Computed values

Compound	Symmetry	Theory	Average net Bader charge per U atom [e]	Average net Bader charge per Ni atom [e]
intermetallic U6Ni	I4/mcm	r2SCAN meta-GGA	0.15	-0.88